crystal, symmetry, functional, magnetic moment [μB/atom]
trigonal TiAg, P-3m1, r2SCAN, 0.00